First-principles data

According to LDA, SnGeO4 [P-3m1] (+2% biaxial strain in the (0001) plane) has an average volume per atom of 12 Å^3/atom.
According to optB88-vdW, HfSSe [P-3m1] has an average volume per atom of 24 Å^3/atom.
According to PBEsol, ordered Mg0.25Zn0.75O [Cm] has a relative energy vs. Cc ordering of -0.548 meV/atom.
According to PET-OMat-S (machine-learned potential), ordered Ge0.8125Si0.1875 [Cm] has an average volume per atom of 23 Å^3/atom.